Calculated properties

Calculations on the DyPtAu (102) surface (Pnma) with r2SCAN meta-GGA yield a work function φ of 4.27 eV.
Calculations on the ThCr2Si2 (110) surface (I4/mmm) with r2SCAN meta-GGA yield a work function φ of 3.52 eV.